Si: silicon with 1 C, 1 O and 1 H added, in charge state −1, structure 9a03c3
functional: r²SCAN
energy from the start: -2.45 eV

HfO2: monoclinic HfO2 with 1 Ag, 1 F and 1 H added, in charge state +2, structure 2c1aac
functional: PBEsol
energy from the start: 1.48 eV